Compound & Space group & Case & Theory & Remark & Result \\
\hline
WRu3Si2 & P4/mmm, No. 123 & - & PBEsol & - & second-order elastic constant C33 479.8 GPa; second-order elastic constant C44 124.6 GPa; Hill-averaged Poisson ratio 0.297 \\
HfZr5AlSb2 & Amm2, No. 38 & - & r2SCAN & - & density of states within about 0.4 eV of the Fermi energy 0.412 states/eV per atom \\
Y4SbAsSe2 & P2/m & Sn substituting for Sb, 1 in 4 & r2SCAN & - & density of states within about 0.4 eV of the Fermi energy 0.330 states/eV per atom \\
SrAl2Ge2O8 & P-3 & - & r2SCAN & - & heat of formation -2.67 eV per atom \\
HfAu5 & Cmmm, No. 65 & (010) facet, t_film = 12.0 Å & r2SCAN & - & density of states within about 0.2 eV of the Fermi energy 0.482 states/eV per atom \\
Ga6Al2Se5S3 & P3m1, No. 156 & phosphorus dopant on a sulfur site (P_S) (site 2 of 3), substitution level 1/9 & r2SCAN & doubtful: it includes the strain energy of another functional's geometry & substitutional energy 1.87 eV \\
Nb3B2 & P4/mbm, No. 127 & manganese dopant on a niobium site (Mn_Nb) (12-fold site), dopant: Mn, 4.17% & PBEsol & - & density of states within about 0.4 eV of the Fermi energy 0.338 states/eV per atom \\
YScO3 (yttrium scandate) & Pnma, No. 62 & niobium dopant on an yttrium site (Nb_Y), dopant: Nb, 25% & optB88-vdW & - & net μ_spin per cell 1.998 μB; largest atomic spin magnetic moment 1.475 μB \\
SnPtO4 & Cmmm, No. 65 & - & PBEsol & - & V/N 11.5 A^3/atom \\
TiNbAlN & P-6m2 & neutral Al vacancy (next to 6 Al and 6 Nb), 32-atom cell, from the pure elements & vdW-DF2 & doubtful: it includes the strain energy of another functional's geometry & formation enthalpy 2.46 eV \\
TiCu4 & I4/m & - & PBEsol & - & density of states within about 0.4 eV of the Fermi energy 0.555 states/eV per atom \\
NiPO4 (nickel(III) phosphate) & I41md, No. 109 & - & PBEsol & doubtful: the gap is so narrow that the bands may be inverted & effective mass of electrons 0.98 mₑ \\
RuRh3 & I4/mmm & - & PET-OMAD-S (machine-learned potential) & without LO-TO splitting & maximum zone-center phonon frequency (no LO-TO splitting) 228 1/cm \\
Ag5Al & P-3m1, No. 164 & - & rev-vdW-DF2 & - & density of states within about 0.2 eV of the Fermi energy 0.268 states/eV per atom \\
PtAgCu2 & P4/mmm, No. 123 & (110) facet, t_film = 5.9 Å & HISS & - & E_vac − EF 4.73 eV \\
HgZn3SeTe3 & P3m1, No. 156 & - & r2SCAN & - & a-axis length 4.313 Å; c lattice constant 14.26 Å \\
RhSn2 & I4/mcm & Ge substituting for Sn, 1 in 16 & N12 & doubtful: it includes the strain energy of another functional's geometry & substitutional energy 0.40 eV \\
Co2NiIr2Al5 & Cm & - & HSE06 & - & density of states within about 0.4 eV of the Fermi energy 0.231 states/eV per atom; spin polarization ratio near the Fermi energy 24.15 %; largest atomic spin magnetic moment 1.461 μB; E_mix (ref. Co2Ni3Al5 and Co2Ir3Al5, both C2/m) -88.93 meV atom⁻¹ \\
Ti3TaC & C2/m, No. 12 & - & r2SCAN & - & density of states within about 0.4 eV of the Fermi energy 0.878 states/eV per atom \\
beta-NaFeO2-type magnesium tin nitride & - & vanadium dopant on a tin site, substitution level 1/8 & PBEsol & - & substitutional energy -1.62 eV \\
SrAgIn2 & Cmcm, No. 63 & neutral indium monovacancy (V_In), simulation box of 32 atoms & HSE06 & - & density of states within about 0.4 eV of the Fermi energy 0.343 states/eV per atom \\
TaWS2Se2 & R3m, No. 160 & neutral tungsten monovacancy (V_W), simulation box of 24 atoms & r2SCAN & - & density of states within about 0.4 eV of the Fermi energy 0.593 states/eV per atom \\
MgZn2WO6 & R3, No. 146 & neutral zinc monovacancy (V_Zn) (6-fold site), simulation box of 40 atoms & optB88-vdW & - & net μ_spin per cell 0.003 μB; largest atomic spin magnetic moment 0.000 μB \\
BaMg5Al2 & Immm, No. 71 & - & optB88-vdW & doubtful: it includes the strain energy of another functional's geometry & heat of formation -0.17 eV per atom \\
PrAuAl & Pnma, No. 62 & (010) facet, t_film = 4.5 Å & PBEsol & - & density of states within about 0.2 eV of the Fermi energy 2.904 states/eV per atom; spin polarization ratio near the Fermi energy 77.12 %; largest atomic spin magnetic moment 2.342 μB \\
Zr2ZnIn & Pmmm, No. 47 & (110) facet, t_film = 7.4 Å & vdW-DF2 & - & density of states within about 0.2 eV of the Fermi energy 1.302 states/eV per atom \\
Zn8S5Te3 & Cm, No. 8 & aluminum dopant on a zinc site (Al_Zn) (site 6 of 8), dopant: Al, 12.5% & r2SCAN & doubtful & a-axis length 27.10 Å \\
Mg2Cd4S2Te3Se & C2, No. 5 & - & LDA & - & heat of formation -0.62 eV per atom \\
Ba3La4O9 & R3, No. 146 & sulfur dopant on an oxygen site (S_O) (site 3 of 3), substitution level 1/18 & HISS & - & computed maximum gap around the Fermi energy 4.675 eV; computed HOMO-LUMO energy gap ΔEHL 4.675 eV \\
K2LiInAs2 & Cmce, No. 64 & - & HSE12s & - & computed band gap Eg 1.36 eV \\
InSbTe3 & Pnma, No. 62 & two-dimensional structure, 4 ML & r2SCAN+rVV10+SOC & - & electron affinity 4.45 eV \\
BaRhZn2 & R3m, No. 160 & (11-20) facet, t_film = 4.4 Å & r2SCAN & - & computed band gap Eg 0.00 eV \\